Computed values

PBEsol on HSE06 geometries predicts that Cr_{Ga} in zinc-blende gallium arsenide (charge 0, spin 3/2, about C3v symmetry, nucleus: As with 3 Ga at 2.44 to 2.47 Å and 1 Cr at 2.46 Å, 2.46 Å from the atom with the most spin, mean of 3 alike) has a ⁷⁵As NQCC of -48.0 MHz and a ∫(ρ↑ − ρ↓) dV over the atom's Voronoi cell of -0.077 electrons.
r²SCAN on HSE06 geometries predicts that the As_{C}–C_{i} pair in C (carbon) [Fd-3m] (charge 0, spin 1/2, about Cs symmetry, nucleus: As with 5 C at 1.79 to 2.01 Å, part of the defect, 2.41 Å from the atom with the most spin) (remark: its atoms moved far from the named sites) has a ⁷⁵As NQCC of -35.4 MHz and a ∫(ρ↑ − ρ↓) dV over the atom's Voronoi cell of 0.004 electrons.
DD-PBE0 on HSE06 geometries gives As on N's site next to Ca on Ga's site in wurtzite GaN [P63mc] (charge 0, spin 1/2, about C3v symmetry, nucleus: As with 3 Ga at 2.28 Å and 1 Ca at 2.63 Å, part of the defect and with the most spin) a ⁷⁵As NQCC of 229 MHz and a ∫(ρ↑ − ρ↓) dV over the atom's Voronoi cell of 0.586 electrons.